{"formula": "amorphous oxide of In and Ga in the atomic ratio 1:2", "case": "Ga atom (bonded to 5 O; 3.89 Å from the defect) at interstitial H (charge -1; as H on metal; nearest metals Ga at 1.5 Å, In at 2.7 Å, Ga at 2.8 Å, Ga at 3.5 Å and Ga at 3.6 Å)", "xc": "DFT (r2SCAN)", "remark": "such values missed their lab check; a learned potential made the glass; usually not the lowest form at this charge; includes a lasting rearrangement of the glass", "C_Q (e²qQ/h) of ⁷¹Ga [MHz]": -24.4, "quadrupolar asymmetry": 0.73}
{"formula": "fluorinated m-HfO2(-111) with 18.3 F/nm²", "case": "etch step HCl(g) → Cl (on 1 Hf) + H (on 1 O), with the surface's Hf-F and Hf-F formed, and O-Hf and Hf-F parted (HCl splitting its H-Cl bond, starting over Hf and O), 1.31 nm² cell", "xc": "r2SCAN+rVV10", "remark": "the saddle covers only a later part of the step; the surface is metastable, as it has a lower form", "Cl-H separation at the saddle point (bond broken in the reaction) [Å]": 1.59, "lower bound on the imaginary frequency of the first-order saddle point [cm-1]": 462}
{"formula": "amorphous Ga-Zn oxide (Ga:Zn = 5:1)", "case": "Ga atom (with a share of the trapped electrons; neighbours O at 1.85, 1.88 and 1.90 Å; nearest metal Ga at 2.45 Å; 1.61 Å from the defect) at an O vacancy (charge 0; the missing O was bonded to 2 Ga and 1 Zn; nearest metals Ga at 1.6 Å, Ga at 1.6 Å, Zn at 2.3 Å, Ga at 2.9 Å and Ga at 3.2 Å)", "xc": "DFT (r2SCAN)", "remark": "a learned potential made the glass", "Δns in the atomic sphere relative to the same atom without the defect": 0.07}
{"formula": "gaseous TiCp2Cl", "case": "name: chlorobis(cyclopentadienyl)titanium", "xc": "binary-encounter-Bethe (BEB) theory on Hartree-Fock orbitals with an ωB97M-V threshold", "remark": "not checked against measurements", "total ionisation cross section σ_ion for 8 eV electrons [Å²]": 0.0897, "total ionisation cross section σ_ion for 10 eV electrons [Å²]": 0.674, "total ionisation cross section σ_ion for 12 eV electrons [Å²]": 2.24}
{"formula": "amorphous oxide of In and Zn in the atomic ratio 2:1", "case": "O atom (bonded to 3 In; 3.64 Å from the defect) at an O vacancy with one H 2.5 Å away (charge -1; as H on metal; the missing O was bonded to 4 In; the metals nearest to the vacant site are In at 1.6 Å, In at 1.9 Å, In at 2.4 Å, In at 2.6 Å and Zn at 3.6 Å)", "xc": "LAK on r2SCAN geometries", "remark": "such values missed their lab check; a learned potential made the glass; it may ionize in a larger cell; metals trap two of the electrons, and in HSE06 such forms are almost never as stable as charge +1", "NQCC C_Q for ¹⁷O [MHz]": 5.02}
{"formula": "ZrAl3 (zirconium trialuminide)", "sg": "I4/mmm", "case": "D023 structure, in tension along [001], other stresses relaxed", "xc": "DFT (PBEsol)", "remark": "past the first instability in r2SCAN", "true axial stress σt under 15% tensile strain [GPa]": 20.3, "true axial stress σt under 17.5% tensile strain [GPa]": 21.2, "true axial stress σt under 18.8% tensile strain [GPa]": 21.3, "true axial stress σt under 20% tensile strain [GPa]": 21.2, "true axial stress σt under 22.5% tensile strain [GPa]": 19.4}
{"formula": "boron outdiffusion at the ruthenium (10-10) surface", "case": "1.4 B atoms/nm², from its most stable site up to 2.15 Å deep to that on the surface", "xc": "BEEF-vdW + harmonic transition-state theory on rescaled rev-vdW-DF2 geometries and vibrations", "remark": "not checked against measurements; a host atom moved far off its site", "log₁₀ rate constant (s⁻¹) at 200 °C": 4.0, "log₁₀ rate constant (s⁻¹) at 300 °C": 5.6, "log₁₀ rate constant (s⁻¹) at 400 °C": 6.7}
{"formula": "Re substituting for Nb in amorphous Ni60Nb40", "case": "mean over sites", "xc": "RPBE on r2SCAN geometries", "remark": "not checked against measurements; a learned potential made the glass; only 2 sites gave a value", "energy of substitution with Re and Nb chemical potentials taken from the bulk elements [eV]": 0.45}